Relaxed structures from a DFT study of As on Al's site at the As core of the 90° Shockley partial in AlAs (F-43m)

They can include metastable forms and reference structures, such as a clean host or a free molecule. Learned potentials proposed many of the starting structures, and made any amorphous part.

The defect in the dipole's cell (Al287As289, charge -3, net moment 1 μB), relaxed in r2SCAN:
576
Lattice="19.6482 -19.728 0.0167 22.0094 19.728 -0.0284 0 0 16.0645" pbc="T T T"
Al 22.746 -16.024 0.044
As 15.683 -13.562 0.04
As 22.639 -13.563 0.028
Al 18.006 -12.739 0.036
Al 24.926 -12.702 0.011
As 10.991 -10.301 0.041
As 17.976 -10.274 0.025
As 24.891 -10.258 0.004
Al 20.298 -9.451 0.017
Al 13.319 -9.447 0.02
As 20.329 -6.991 0.012
Al 15.709 -6.154 0.012
Al 22.649 -6.16 0
Al 8.611 -6.135 0.033
As 8.521 -3.677 0.038
As 15.841 -3.696 0.004
As 36.239 -3.744 0.004
Al 3.821 -2.871 0.041
Al 18.201 -2.869 0.003
As 18.567 -0.426 -0.006
Al 35.837 0.346 0.039
As 35.486 2.818 0.029
As 7.639 2.875 -0.002
As 21.196 2.881 -0.01
Al 30.624 3.571 0.009
Al 37.792 3.7 0.03
Al 16.695 3.766 -0.005
As 30.652 6.076 0.008
As 16.758 6.208 -0.007
As 23.639 6.17 -0.008
Al 32.993 6.92 0.023
Al 19.053 7.02 -0.008
Al 25.975 6.977 -0.006
As 26.001 9.447 0.001
As 19.061 9.474 -0.005
Al 14.459 10.228 -0.004
Al 21.366 10.29 -0.003
Al 28.331 10.265 0.007
As 14.425 12.663 0.014
As 21.32 12.748 0.003
As 28.3 12.735 0.005
Al 16.696 13.538 -0.009
Al 23.63 13.564 0.005
As 23.52 16.022 0.012
Al 18.853 16.847 0.019
As 20.453 -16.855 0.054
Al 31.819 -3.078 0.06
As 3.474 -0.421 0.119
As 38.207 -0.425 0.086
Al 1.145 0.417 0.082
Al 7.942 0.399 0.059
As 32.248 -0.695 0.347
Al 13.978 0.619 0.258
Al 11.658 0.608 1.374
As 34.319 -0.481 1.805
As 12.257 -3.584 1.874
As 28.695 -0.472 1.872
As 10.977 2.934 1.932
As 19.182 -13.558 2.042
As 26.072 -13.528 2.002
Al 14.472 -12.79 2.048
Al 21.491 -12.736 2.034
As 14.471 -10.299 2.036
As 21.45 -10.278 2.023
As 28.335 -10.282 1.992
Al 16.805 -9.459 2.034
Al 30.652 -9.523 1.994
Al 9.83 -9.419 2.044
Al 23.757 -9.446 2.016
As 30.629 -7.102 1.985
As 16.846 -6.986 2.033
As 23.776 -6.994 2.007
As 9.841 -6.921 2.037
Al 19.183 -6.163 2.021
Al 26.088 -6.181 1.994
Al 12.189 -6.07 1.968
As 19.311 -3.7 2.024
As 26.163 -3.728 1.981
Al 21.652 -2.861 2.005
Al 28.475 -2.93 1.967
Al 35.029 -2.861 1.953
Al 14.698 -2.819 1.996
As 21.964 -0.408 2.007
Al 17.542 0.412 2.035
Al 24.308 0.428 1.967
Al 39.352 0.438 2.047
As 4.241 2.867 2.032
As 17.772 2.874 2.004
As 24.684 2.878 1.992
Al 34.188 3.478 2.022
Al 20.076 3.713 2.006
Al 27.065 3.663 1.982
Al 6.501 3.754 1.983
Al 13.243 3.799 1.973
As 34.159 6.015 2.037
As 27.14 6.142 2.001
As 13.303 6.234 1.999
As 20.179 6.176 2.003
Al 29.491 6.941 2.017
Al 8.721 7.011 1.961
Al 15.61 6.998 2.002
Al 22.495 6.999 2.004
As 15.614 9.439 2.004
As 29.516 9.435 2.014
As 22.522 9.464 2.007
Al 17.902 10.284 2.004
Al 24.842 10.284 2.011
As 17.855 12.739 2.004
As 24.811 12.75 2.016
Al 20.148 13.563 2.012
Al 27.134 13.584 2.018
As 20.034 16.021 2.02
Al 22.325 16.847 2.019
As 22.021 19.305 2.047
As 16.999 -16.841 2.056
Al 19.307 -16.016 2.059
Al 32.919 -6.303 2.052
As 32.848 -3.888 2.104
As 5.038 -3.678 2.055
Al 7.363 -2.799 2.082
As 15.268 -0.424 2.07
Al 30.998 0.328 2.15
Al 4.67 0.421 2.096
As 31.749 2.724 2.052
As 7.047 -0.347 2.205
As 11.797 -0.392 3.687
Al 11.202 -2.764 3.943
As 35.937 0.329 3.93
Al 27.701 0.374 3.899
As 22.638 -13.568 4.042
Al 18.012 -12.745 4.049
Al 24.936 -12.741 4.027
As 10.993 -10.294 4.046
As 17.979 -10.281 4.038
As 24.886 -10.291 4.02
Al 20.3 -9.455 4.031
Al 27.19 -9.489 4.004
Al 13.313 -9.414 4.032
As 27.177 -7.055 4.002
As 20.334 -6.995 4.024
As 13.333 -6.92 4.009
Al 29.494 -6.328 3.991
Al 22.651 -6.159 4.014
Al 15.691 -6.127 4.039
Al 8.686 -6.02 4.049
As 29.473 -3.919 3.959
As 15.793 -3.659 4.047
As 22.769 -3.702 4.008
As 36.233 -3.662 3.974
Al 18.176 -2.852 4.031
Al 25.092 -2.876 3.993
As 25.373 -0.422 3.988
Al 14.093 0.393 4.045
Al 20.893 0.427 4.046
As 28.211 2.819 4.007
As 14.33 2.867 3.968
As 21.208 2.882 4.014
As 7.576 3.011 4.017
Al 16.629 3.693 4.004
Al 23.546 3.708 4.006
Al 37.858 3.686 4.046
Al 9.876 3.786 3.963
As 30.648 6.095 4.042
As 9.867 6.23 3.963
As 16.727 6.153 4.008
As 23.652 6.177 4.009
Al 32.994 6.932 4.024
Al 12.165 7.023 4.002
Al 19.027 6.992 4.01
Al 25.989 6.989 4.01
As 12.157 9.455 4
As 19.047 9.454 4.011
As 26.025 9.467 4.015
Al 14.47 10.232 4.014
Al 21.354 10.278 4.015
Al 28.359 10.305 4.019
As 14.446 12.664 4.026
As 21.311 12.738 4.02
As 28.363 12.796 4.019
Al 16.698 13.59 3.996
Al 23.619 13.557 4.022
As 23.503 16.016 4.028
Al 18.874 16.852 4.033
As 20.457 -16.85 4.07
Al 22.757 -16.025 4.059
As 15.687 -13.578 4.056
As 8.718 -3.502 4.059
Al 31.704 -3.042 4.1
Al 3.798 -2.877 4.054
As 3.464 -0.423 4.055
As 18.554 -0.408 4.092
As 38.366 -0.384 4.137
Al 1.143 0.424 4.062
As 35.527 2.828 4.067
Al 30.625 3.601 4.051
Al 8.063 0.613 4.295
As 31.212 -0.623 4.429
Al 10.381 0.605 5.401
As 28.938 -0.619 5.745
As 10.991 2.939 5.95
As 26.071 -13.526 6.049
As 14.494 -10.256 6.038
As 21.447 -10.278 6.041
As 28.341 -10.277 6.013
Al 23.754 -9.45 6.026
Al 30.653 -9.492 6.024
Al 16.826 -9.441 6.045
As 30.635 -7.064 6.021
As 16.865 -6.978 6.034
As 23.77 -6.998 6.023
Al 32.936 -6.27 6.039
Al 19.2 -6.158 6.033
Al 26.084 -6.2 6.013
Al 12.187 -6.068 6.037
As 26.155 -3.751 6.002
As 5.015 -3.708 6.05
As 19.332 -3.701 6.026
As 12.246 -3.579 6.037
Al 28.481 -3.03 5.973
Al 21.675 -2.861 6.025
Al 35.109 -2.898 6.014
As 22.027 -0.414 6.034
As 34.863 -0.4 6.024
Al 24.359 0.427 6.026
As 17.746 2.871 6.02
As 24.689 2.882 6.016
As 31.954 2.863 6.05
Al 13.276 3.736 5.985
Al 20.064 3.703 6.017
Al 27.061 3.674 6.011
As 34.214 6.148 6.034
As 13.298 6.187 5.998
As 20.173 6.169 6.016
As 27.141 6.15 6.021
Al 8.724 7.011 5.982
Al 15.601 6.987 6.015
Al 22.491 6.992 6.017
Al 29.488 6.96 6.042
As 15.612 9.431 6.021
As 29.514 9.448 6.032
As 22.518 9.456 6.02
Al 17.896 10.293 6.011
Al 24.84 10.271 6.023
As 24.802 12.735 6.026
As 17.848 12.754 6.007
Al 20.148 13.567 6.028
Al 27.123 13.562 6.024
As 20.038 16.026 6.04
Al 22.332 16.855 6.042
As 17.001 -16.83 6.108
Al 19.311 -16.012 6.084
As 19.182 -13.554 6.063
Al 14.522 -12.73 6.063
Al 21.492 -12.737 6.052
Al 9.832 -9.42 6.053
As 9.841 -6.922 6.054
As 32.893 -3.844 6.055
Al 7.327 -2.816 6.051
Al 14.658 -2.794 6.074
As 6.768 -0.414 6.124
Al 4.498 0.412 6.098
Al 17.368 0.424 6.084
Al 32.536 0.463 6.128
As 4.229 2.873 6.058
Al 34.289 3.673 6.095
Al 6.5 3.755 6.051
As 22.088 19.319 6.073
As 14.983 -0.347 6.196
Al 39.413 0.46 6.162
As 10.23 -0.409 7.697
Al 28.028 0.347 7.922
Al 24.927 -12.703 8.044
As 24.889 -10.261 8.037
Al 27.199 -9.468 8.022
As 13.365 -6.958 8.024
As 20.34 -6.982 8.046
As 27.194 -7.032 8.023
Al 29.501 -6.258 8.032
Al 22.663 -6.151 8.037
Al 15.714 -6.148 8.044
As 29.53 -3.84 8.013
As 15.847 -3.691 8.037
As 22.795 -3.691 8.031
As 36.241 -3.709 8.041
Al 18.208 -2.865 8.039
Al 25.129 -2.855 8.02
Al 10.837 -2.79 7.953
As 31.673 -0.628 8.003
As 18.579 -0.422 8.031
As 25.577 -0.418 7.961
Al 20.905 0.426 8.025
As 28.271 2.82 7.985
As 7.638 2.877 8.032
As 21.201 2.882 8.025
As 14.41 3.019 8.019
Al 23.543 3.706 8.025
Al 9.892 3.772 7.963
Al 16.693 3.769 8.029
As 30.666 6.094 8.04
As 9.862 6.214 7.987
As 16.757 6.211 8.027
As 23.642 6.171 8.027
Al 12.167 6.998 8.007
Al 19.05 7.027 8.022
Al 25.981 6.972 8.033
As 12.156 9.435 8.01
As 26.004 9.443 8.035
As 19.059 9.482 8.02
Al 14.459 10.238 8.025
Al 21.366 10.292 8.028
Al 28.333 10.264 8.044
As 14.428 12.674 8.034
As 21.321 12.749 8.033
As 28.301 12.734 8.04
Al 16.694 13.565 8.022
Al 23.631 13.565 8.037
As 23.523 16.022 8.045
Al 18.863 16.857 8.047
As 20.457 -16.852 8.096
Al 22.749 -16.023 8.081
As 22.641 -13.562 8.061
As 15.693 -13.547 8.079
Al 18.015 -12.729 8.073
As 10.994 -10.28 8.066
As 17.983 -10.264 8.059
Al 13.325 -9.435 8.051
Al 20.306 -9.444 8.052
Al 8.611 -6.135 8.065
As 8.52 -3.676 8.071
Al 31.806 -2.999 8.065
Al 3.824 -2.871 8.074
As 38.236 -0.413 8.095
Al 1.171 0.422 8.126
Al 7.942 0.4 8.093
As 35.498 2.847 8.083
Al 30.667 3.594 8.06
Al 37.806 3.715 8.081
Al 33.001 6.949 8.052
As 3.493 -0.42 8.153
Al 35.871 0.38 8.166
Al 13.973 0.622 8.291
Al 11.655 0.61 9.406
As 12.256 -3.582 9.906
As 26.075 -13.524 10.036
As 28.342 -10.272 10.027
Al 30.656 -9.498 10.034
Al 23.762 -9.44 10.05
As 30.639 -7.073 10.033
As 23.788 -6.986 10.043
Al 26.101 -6.165 10.032
Al 12.19 -6.068 10.001
As 26.206 -3.712 10.028
Al 21.675 -2.853 10.036
Al 28.529 -2.894 10.021
Al 14.698 -2.817 10.027
As 28.907 -0.458 10.022
As 22.032 -0.404 10.025
Al 24.411 0.411 9.982
As 10.975 2.936 9.965
As 17.771 2.877 10.035
As 24.71 2.87 10.017
Al 27.099 3.638 10.023
Al 20.076 3.717 10.035
Al 6.502 3.758 10.018
Al 13.241 3.802 10.005
As 27.155 6.125 10.03
As 13.302 6.236 10.031
As 20.178 6.181 10.031
Al 8.724 7.02 9.995
Al 15.608 7.004 10.033
Al 22.494 7.002 10.035
As 15.611 9.445 10.034
As 22.521 9.466 10.039
Al 17.9 10.287 10.03
Al 24.842 10.284 10.042
As 17.853 12.738 10.027
As 24.81 12.751 10.049
Al 20.147 13.564 10.041
As 20.036 16.017 10.047
Al 22.323 16.85 10.05
As 16.992 -16.844 10.106
Al 19.296 -16.016 10.098
As 19.185 -13.555 10.078
Al 14.483 -12.759 10.086
Al 21.493 -12.733 10.068
As 14.481 -10.274 10.068
As 21.455 -10.274 10.057
Al 9.831 -9.416 10.078
Al 16.815 -9.444 10.068
As 16.855 -6.974 10.065
As 9.842 -6.918 10.07
Al 32.931 -6.252 10.06
Al 19.194 -6.154 10.054
As 32.907 -3.834 10.074
As 5.037 -3.678 10.09
As 19.329 -3.692 10.055
Al 7.362 -2.8 10.117
Al 35.114 -2.813 10.058
As 15.266 -0.422 10.099
As 34.64 -0.429 10.075
Al 31.368 0.317 10.136
Al 4.672 0.422 10.138
Al 17.539 0.415 10.063
Al 39.352 0.423 10.097
As 31.822 2.767 10.083
As 4.243 2.868 10.068
Al 34.225 3.57 10.086
As 34.168 6.081 10.058
Al 29.503 6.933 10.06
As 29.52 9.43 10.05
Al 27.133 13.584 10.052
As 22.028 19.307 10.068
As 7.048 -0.348 10.241
As 11.795 -0.392 11.719
Al 27.195 -9.475 12.038
As 27.189 -7.039 12.039
As 13.334 -6.916 12.042
Al 29.498 -6.273 12.036
Al 22.659 -6.153 12.048
As 29.503 -3.861 12.033
As 22.784 -3.697 12.04
As 36.26 -3.73 12.044
Al 25.111 -2.865 12.034
Al 11.201 -2.765 11.976
As 25.442 -0.421 12.022
Al 20.905 0.426 12.048
Al 35.919 0.367 11.952
As 14.33 2.866 11.998
As 21.212 2.883 12.036
Al 16.628 3.695 12.034
Al 23.554 3.703 12.026
Al 9.876 3.787 11.996
As 9.866 6.231 11.996
As 16.726 6.155 12.039
As 23.655 6.173 12.035
Al 12.164 7.025 12.035
Al 19.026 6.993 12.039
Al 25.993 6.985 12.033
As 12.154 9.456 12.034
As 19.046 9.452 12.038
As 26.026 9.464 12.043
Al 14.463 10.24 12.042
Al 21.352 10.28 12.046
As 14.435 12.67 12.045
Al 16.703 13.555 12.039
As 20.453 -16.853 12.105
Al 22.751 -16.025 12.093
As 15.693 -13.561 12.088
As 22.639 -13.567 12.075
Al 18.011 -12.736 12.083
Al 24.936 -12.736 12.06
As 10.993 -10.287 12.082
As 17.984 -10.273 12.071
As 24.891 -10.285 12.054
Al 13.314 -9.409 12.066
Al 20.304 -9.45 12.064
As 20.341 -6.99 12.057
Al 15.692 -6.124 12.071
Al 8.686 -6.023 12.084
As 15.795 -3.656 12.076
As 8.717 -3.503 12.093
Al 31.781 -3.065 12.096
Al 3.792 -2.876 12.088
Al 18.178 -2.849 12.056
As 3.453 -0.422 12.092
As 18.562 -0.406 12.11
As 38.275 -0.416 12.104
Al 27.815 0.333 12.054
Al 1.124 0.416 12.1
Al 14.091 0.393 12.075
As 28.23 2.807 12.051
As 35.493 2.836 12.077
As 7.577 3.011 12.051
Al 30.646 3.557 12.097
Al 37.795 3.698 12.076
As 30.662 6.069 12.08
Al 32.994 6.941 12.063
Al 28.36 10.303 12.052
As 21.307 12.739 12.052
As 28.363 12.795 12.053
Al 23.615 13.559 12.054
As 23.497 16.018 12.062
Al 18.874 16.856 12.059
As 31.619 -0.669 12.312
Al 8.061 0.612 12.331
Al 10.38 0.604 13.435
As 28.34 -10.276 14.045
Al 26.089 -6.179 14.046
As 26.175 -3.735 14.042
Al 21.664 -2.864 14.045
Al 28.476 -2.883 14.017
Al 35.119 -2.896 14.05
As 29.01 -0.52 13.976
As 22.001 -0.416 14.047
As 34.926 -0.438 14.013
Al 24.326 0.425 14.016
As 10.992 2.937 13.981
As 17.747 2.87 14.048
As 24.684 2.88 14.04
Al 13.278 3.732 14.016
Al 20.066 3.701 14.041
Al 27.057 3.683 14.03
As 13.299 6.183 14.028
As 20.173 6.168 14.045
As 27.138 6.157 14.049
Al 8.723 7.012 14.015
Al 15.599 6.988 14.046
Al 22.492 6.99 14.043
As 15.607 9.433 14.049
Al 17.899 10.275 14.048
As 17.854 12.726 14.048
As 16.975 -16.85 14.121
Al 19.285 -16.026 14.111
As 19.176 -13.563 14.094
As 26.071 -13.525 14.081
Al 14.507 -12.738 14.089
Al 21.486 -12.741 14.084
As 14.489 -10.262 14.071
As 21.448 -10.281 14.074
Al 30.65 -9.489 14.056
Al 9.832 -9.426 14.09
Al 16.821 -9.445 14.076
Al 23.755 -9.447 14.058
As 30.636 -7.062 14.052
As 16.861 -6.982 14.065
As 23.776 -6.994 14.057
As 9.841 -6.927 14.089
Al 32.941 -6.283 14.076
Al 19.195 -6.161 14.063
Al 12.186 -6.07 14.071
As 32.908 -3.867 14.097
As 5.012 -3.708 14.082
As 19.324 -3.703 14.053
As 12.246 -3.58 14.07
Al 7.324 -2.817 14.084
Al 14.658 -2.795 14.104
Al 4.49 0.41 14.132
Al 17.371 0.422 14.105
Al 39.331 0.42 14.13
As 31.946 2.782 14.112
As 4.229 2.872 14.089
Al 34.278 3.653 14.082
Al 6.499 3.755 14.083
As 34.198 6.134 14.074
Al 29.49 6.951 14.066
As 29.515 9.442 14.064
As 22.517 9.455 14.05
Al 24.838 10.271 14.051
As 24.8 12.735 14.056
Al 20.144 13.566 14.062
Al 27.12 13.563 14.055
As 20.032 16.022 14.075
Al 22.321 16.856 14.077
As 22.039 19.317 14.104
As 6.762 -0.415 14.158
As 14.985 -0.348 14.224
Al 32.595 0.368 14.222
As 10.231 -0.41 15.73
Al 27.772 0.361 15.868
As 29.519 -3.807 16.029
Al 25.086 -2.864 16.034
Al 10.838 -2.792 15.985
As 25.403 -0.416 16.02
Al 20.888 0.426 16.044
As 28.211 2.821 16.026
Al 23.536 3.705 16.047
Al 9.892 3.769 15.995
As 9.861 6.21 16.017
Al 12.167 6.99 16.036
As 12.156 9.424 16.036
Al 27.201 -9.462 16.052
As 13.361 -6.968 16.058
As 27.202 -7.022 16.053
Al 29.51 -6.239 16.055
As 22.762 -3.702 16.06
As 14.412 3.017 16.051
